First-principles data

With DFT-r2SCAN, we obtain for Ag2PdF6 in P-31m a calculated bandgap energy of 1.25 eV.

Calculations on Tl<sub>2</sub>U<sub>2</sub>HfSe<sub>6</sub> in C2/m with DFT-HSE06 yield a calculated bandgap energy of 0.68 eV.